DFT results

Q: What does AM05 give for LaPdGe2Si (#107)?
A: The formation energy per atom is -0.7 eV atom⁻¹.